## a free-standing (101) film of 8 cation layers cut from polar orthorhombic (Pca21) HfO2, polar axis c, 1×2 cell, with 1 × (F⁻ added on the positive face and O replaced by F on the negative face) per 73 Å² cell
one-shot HSE06 on r²SCAN+rVV10 orbitals and geometries results
remark: this method missed its lab check; the k-mesh can miss a band edge
IP (bulk VBM, P⁺ surface): 7.18 eV
bulk-referenced IP on the negative side of the polarization: 8.66 eV

## SiH3 adsorbed on Ir(111) precovered with 1.9 acac per nm², 1.61 nm² cell, acac: acetylacetonate
rev-vdW-DF2 results
remark: a bond is so stretched that an adsorbate may be little more than its pieces
shortest adsorbate-to-substrate Si–Ir bond distance: 2.33 Å
shortest adsorbate-to-substrate H–Ir bond distance: 1.61 Å
longest Si–H bond in the adsorbed species: 1.51 Å

## gaseous 1-methoxy-2-methyl-2-propanol (Hmmp), O atom (bonded to 2 C), single molecule in vacuum
r²SCAN+rVV10 results
shortest O–C bond length: 1.41 Å
largest bonded O–C distance: 1.42 Å

## TiN(100) clean surface, reaction SiMe3Cl → SiMe3* + Cl* (dissociative adsorption), 1.16 nm² supercell
transition-state theory on rev-vdW-DF2//r²SCAN+rVV10 results
remark: r2SCAN+rVV10 missed its lab check on barriers; its electronic state is in doubt
log10 k_ads→TS (k in s⁻¹) at 100 °C: 1.1
log10 k_ads→TS (k in s⁻¹) at 200 °C: 3.6
log10 k_ads→TS (k in s⁻¹) at 300 °C: 5.2
log10 k_ads→TS (k in s⁻¹) at 400 °C: 6.4

## gas-phase reaction HCl + Si(OCH3)(OSiH3)3 → CH3OH + SiCl(OSiH3)3, second reactant: a molecular model of a methoxy group; surface modeled: silica
ωB97X-D3(BJ) results
interatomic distance R(H-O) of the newly created bond in the first product: 0.96 Å
MBO(H–O) for the new bond in the first product: 0.98
r(Si–Cl) for the bond formed in the second product: 2.06 Å
second-product Mayer bond order for the newly created Si–Cl bond: 1.12
Hirshfeld (stockholder) charge on the reaction-centre Si of the second product: 0.57 e

## a-In–Ga–Zn–O with cation ratio In:Ga:Zn = 2:2:1, In atom (neighbours O at 2.08, 2.09, 2.18, 2.27, 2.27 and 2.27 Å; H at 2.35 Å; nearest metal In at 3.16 Å; 2.35 Å from the defect) at interstitial H (charge 0; as H on metal; nearest metals In at 2.3 Å, Ga at 2.3 Å, In at 2.4 Å, Ga at 2.4 Å and Ga at 2.9 Å)
LAK on r²SCAN geometries results
remark: a learned potential made the glass; the isotropic part lacks core polarization; this form is never the stable one in HSE06
A_iso(¹¹⁵In): -119 MHz
¹¹⁵In A-tensor principal value (smallest by absolute value): -116 MHz
intermediate-magnitude principal value of the ¹¹⁵In hyperfine tensor: -119 MHz
strongest principal hyperfine coupling to the indium-115 nucleus: -121 MHz

## Ce-doped polar orthorhombic HfO2 (Pca2₁) with Ce on 6.25% of cation sites, (111) film, in-plane biaxial strain -3%, a single quasi-random Hf30Ce2O64 configuration, best (lowest) unconstrained path found for reversing P in 32 f.u.
r²SCAN+rVV10 results
remark: not checked against measurements; the path passes a structure below both polar states; the saddle is unconfirmed
energy barrier to polarisation reversal, ΔEb: 19.3 meV per formula unit

## the gas-phase reaction BHCl2 → BCl + HCl
r²SCAN+rVV10//PBE0-D3(BJ) results
remark: the same calculation in ωB97M-V missed its lab check on main-group barriers; the saddle lies below the separated products
transition-state enthalpy relative to reactants at 298 K, one step: 340.5 kJ/mol

## Pt substituting for one Si atom at a depth of 3.0 Å in Co/Si-terminated CoSi(100)
rev-vdW-DF2 results
remark: this method missed its lab check on pure metals; the clean slab may be magnetic
substitution energy E_sub (Pt on the Si site, elemental solid reference states): 2.05 eV

## amorphous InGaZnO4 (quenching rate = 3 K/ps) with one O atom replaced by Cl, O site, first coordination shell in the undefected structure: 3 Ga at 1.89, 1.89, 1.92 Å
r2SCAN meta-GGA results
remark: a learned potential made the glass; not checked against measurements; one site in one model; includes a lasting rearrangement of the glass
ΔE for filling V_O with ½Cl2 (q = 0 → +1, EF = E_CBM, negative if favorable): -2.48 eV
ΔE for filling V_O with ½Cl2 (q = +2 → +1, EF = E_CBM, negative if favorable): -0.57 eV

## ditantalum carbide (Ta2C) (P-3m1, trigonal), Co impurity, chemical-potential range limited by precipitation of the pure elements or by vacancies forming spontaneously, without other compounds as competing phases
RPBE on r²SCAN geometries results
remark: not checked against measurements
equilibrium Ea for interstitial diffusion from the ground-state site, Ta-rich: 3.78 eV
equilibrium Ea for interstitial diffusion from the ground-state site, C-rich: 4.77 eV

## reaction AlH2(Me-amd)* → AlH(Me-amd)* + H* on Rh(111), Me-amd: N,N'-dimethylacetamidinate
rev-vdW-DF2 results
remark: this method puts whole depositions too far uphill; a bond is so stretched that an adsorbate may be little more than its pieces
reaction energy at infinite separation of the adsorbed species: -0.14 eV

## yttrium-doped wurtzite Al0.75Sc0.25N (4.17% of cation sites), stress-free, Al34Sc12Y2N48 SQS supercell, one configuration
r²SCAN+rVV10 results
mean Born effective charge of N, ⊥ c: -2.74 e
mean Z*33 of N (3 ∥ c): -2.88 e

## otherwise clean Si(001)-2×1, with its top three layers of Ge, reaction Cl* + H* → HCl(g) (recombinative desorption) at the two atoms of one dimer (Ge-Cl and Ge-H), 2.36 nm² supercell
r²SCAN+rVV10 results
remark: not checked against measurements
ΔE_rxn (separated products): 1.88 eV
reaction energy with products still adsorbed: 1.88 eV
energy of desorption of the gaseous product: 0.00 eV

## quartz (silicon dioxide) (P3221, trigonal), C-for-Si substitution paired with a B-for-Si substitution, charge 0, C1 symmetry, local vibrational mode: the 5th highest of 6, in a phonon gap
r2SCAN meta-GGA results
modal KE fraction (O neighbour, 1.38 Å from defect B): 0.27
fraction of the mode's kinetic energy on a nearby Si atom (larger contribution of 2 such atoms): 0.24
fraction of the mode's kinetic energy localized on the defect's B atom: 0.17
mode kinetic energy fraction on O at 1.36 Å from the defect B atom (higher value of 2 such neighbors): 0.09
mode kinetic energy fraction on the smaller contributor of 2 nearby Si atoms: 0.09
kinetic energy distribution (KED) fraction for the more weakly contributing of 2 O atoms located 1.36 Å from the defect B: 0.05

## reaction chain-C6* → CCCCC* + C* on Ni-terminated δ-Ni2Si(100) (axes b < a < c), chain-C6: a chain of bare carbon atoms
RPBE//rev-vdW-DF2 results
remark: the barrier may be too low, as DFT didn't follow the whole path
transition-state energy relative to the adsorbed reactant: 1.76 eV